DFT (r2SCAN) predicts that Cu2ScYTe4 (P2/m, no. 10) has an a of 6.877 Å, a unit-cell parameter b of 4.271 Å, a cell parameter along the c axis of 7.453 Å, a ρ_calc of 5.857 g/cm³, a nearest-neighbor distance averaged over all atoms of 2.692 Å and an interaxial angle β in the conventional cell of 92.66 deg.
PET-MAD-S 1.6 (machine-learned potential) gives Ga3PdPt2Mg3 (P-62m, no. 189) a C44 of 46.24 GPa, a Hill-averaged Poisson ratio of 0.385, an aggregate compressional wave velocity VP of 4.009 km/s, a polycrystalline shear wave velocity of 1.735 km/s and a θD^el of 227.4 K.
PET-MAD-S 1.6 (machine-learned potential) predicts that In5P3AsSb (Cm, no. 8) has an enthalpy of formation of -0.3 eV per atom.
DFT-PBEsol predicts that Ru2Ta2CN (Pm, no. 6) has a V/N of 12 Å3/atom.